water-solvated [MnCl3(H2O)3] complex, octahedral environment, total spin 2 by B3LYP-D4/C-PCM with no outer waters → highest harmonic wavenumber 3825 cm-1
amorphous InGaZnO4, O atom (bonded to 2 In and 1 Ga at 1.85 to 2.08 Å), pristine structure from quench run 8 by LAK on r2SCAN geometries (remark: such values missed their lab check; a learned potential made the glass) → quadrupole coupling C_Q of ¹⁷O 4.17 MHz
InP (indium phosphide) (F-43m), under uniaxial compression along [111], all other stress components relaxed by DFT-r2SCAN → true compressive stress (at 12% compressive strain) 12.6 GPa, true compressive stress (at 14% compressive strain) 14.3 GPa, true compressive stress (at 16% compressive strain) 15.8 GPa, true compressive stress (at 18% compressive strain) 17.1 GPa, true compressive stress (at 20% compressive strain) 18.2 GPa, true compressive stress (at 22% compressive strain) 18.8 GPa
substitutional Co on the Al site at the Σ5(310)[001] symmetric tilt grain boundary of CsCl-type RuAl, areal solute density 3.55 atoms/nm² by LDA + Landauer transport (remark: the same calculation in r2SCAN missed its lab check on pure metals' clean boundaries; what a magnetic solute adds depends strongly on the functional; may not be converged) → specific resistance of one spin channel alone (spin up) 4.49 fΩ m², specific resistance of one spin channel alone (spin down) 4.69 fΩ m²